compound	system	method	remark	atom-projected weight of Br at the conduction band edge EC [%]	conduction band edge spin splitting (minority minus majority) [eV]
2H-MoTe2 (P63/mmc) with Br on 2.08% of the Te sites (5.4×10²⁰ cm⁻³)	bulk layered crystal, periodic array of neutral dopants, at the undoped r2SCAN+rVV10 lattice, site symmetry m, no spin-orbit coupling	LAK on r2SCAN+rVV10 geometries	not checked against measurements; another form is close in energy, and other methods may prefer it	0.7	0.028
Br-doped 2H-MoS2 (P63/mmc) with 1% of S sites substituted (3.7×10²⁰ cm⁻³)	bulk van der Waals crystal, ordered neutral dopants, lattice fixed at undoped-host r2SCAN+rVV10 values, m (Cs) site, without spin-orbit coupling	TASK on r2SCAN+rVV10 geometries	not checked against measurements; another form is close in energy, and other methods may prefer it	1.9	-0.023